Computed values

r2SCAN+rVV10 predicts that RhMoCl6 in P2/c, monoclinic has a magnetic moment of 0.0 μB per atom.